Calculated properties

## NaCl-type rhodium monohydride
r2SCAN results
largest atomic moment: 0.63 μB
magnetisation: 0.52 T
size of the spin polarisation at Fermi level: 43 %
lead of parallel spins over the best other order: 35 meV per magnetic atom